Calculations on intermetallic La₂Ni₃IrGa₄ [P-4m2, #115] with r2SCAN meta-GGA yield a bare Drude plasma energy of 3.96 eV, a smallest principal Drude plasma energy ħω_p of 2.73 eV, an energy of the lowest-lying plasmon of 13.56 eV, a Q_LSP (−ε′/ε″) at 633 nm of 0.14, an opaque-surface solar absorptance α_sol of 38 % and a visible light transmittance of a 10 nm film of 25 %.
With r2SCAN meta-GGA, we obtain for C4 N1 Sc8 [R-3m, #166] a DOS at EF of 0.21 per eV per atom.
With r2SCAN meta-GGA, we obtain for K3 Nd1 O8 P2 [P2₁/m, #11] a bulk modulus B0 of 58 GPa.
With r²SCAN+rVV10, we obtain for Cl4 Fr2 Te1 [I4/mmm, #139] a valence-band separation Ev1 − Ev2 of 1.19 eV.